DFT results

With r2SCAN+rVV10, we obtain for the band of the C-H stretch of CH2 bonded to two C (the higher in wavenumber of 2 such; one mode per cell) at the reacting site after the step Ru(chd)(CO)3 → Ru(chd)(CO)2* + CO (chd = 1,3-cyclohexadiene) on α-Al2O3(0001) (hydroxylated, bridging OH: 15.3 nm⁻²) (A_cell = 1.4 nm²) (remark: not checked against measurements; the product may have lower forms) an IR intensity per cell with the field normal to the surface of 1.5 km/mol.
Calculations on the band of the bend of NH bonded to two Si (the 4th highest in wavenumber of 4 such; one mode per cell) at the reacting site after the step N-H* + SiCl4 → N-SiCl3* + HCl on NH2/NH-terminated β-Si3N4(0001) (6.0 NH2 nm⁻², 6.0 NH nm⁻²) (A_cell = 1.5 nm²) with r2SCAN+rVV10 (remark: not checked against measurements; the product may have lower forms) yield an IR intensity per cell with the field normal to the surface of 1.7 km/mol.
Calculations on the band of the O-H stretch of weakly hydrogen-bonded OH bonded to Si (the higher in wavenumber of 2 such; 2 modes per cell) at the reacting site after the step O-MoOCl3* + H → O-MoOCl2* + HCl (earlier: MoOCl4 binds at O-H and loses Cl as HCl) on SiO2(101) (α-cristobalite, 4.9 single silanols/nm²) (A_cell = 1.6 nm²) with DFT-PBEsol (remark: not checked against measurements; the product may have lower forms) yield an IR intensity per cell with the field normal to the surface of 17 km/mol.
Calculations on the band of the Mo-O stretch of O bonded to two Hf and Mo (mixed with the symmetric Hf-O stretch of O bonded to two Hf and Mo; one mode per cell) at the reacting site before the step O-MoF5* + H2O → O-MoF4(OH)* + HF (earlier: MoF6 binds at O-H and loses F as HF) on hydroxylated monoclinic HfO2(-111), with 2.3 terminal OH and 2.3 bridging OH per nm² (1.3 nm² cell) with DFT-PBEsol (remark: not checked against measurements; other bonds also changed, which the equation doesn't show) yield an IR intensity per cell with the field normal to the surface of 150 km/mol.
With r2SCAN+rVV10, we obtain for the band of the symmetric C-H stretch of CH3 bonded to Ga (one mode per cell) at the reacting site before the step AlMe2* → AlMe* + Me* (earlier: AlMe3 monomer dissociates at its bond to Me) on bare a-InGaZnO4 (amorphous InGaZnO4) surface (A_cell = 1.2 nm²) (remark: not checked against measurements; one small patch, and a learned potential made the glass) an IR intensity per cell with the field normal to the surface of 1.3 km/mol.
With rev-vdW-DF2, we obtain for the band of the bend of CH bonded to two C and Mo (mixed with the C-C stretch of CH bonded to two C and Mo; the higher in wavenumber of 2 such; one mode per cell) at the reacting site after the step RuCp2 → Ru(C5H5)* + C5H5* on adsorbate-free Mo(110) (A_cell = 1.1 nm²) (remark: not checked against measurements; the product may have lower forms) an IR intensity per cell with the field normal to the surface of 0.0 km/mol.
Calculations on the band of the bend of SiH bonded to Ge and two Si (2 modes per cell) at the reacting site after the step Ge2H6(g) → Ge2H5* + H* (at the two atoms of one dimer (bare Si and bare Ge)) on Si(001)-2×1 with adsorbed H on all spectator sites (A_cell = 2.4 nm²) with DFT-PBEsol (remark: not checked against measurements; the product may have lower forms) yield an IR intensity per cell with the field normal to the surface of 28 km/mol.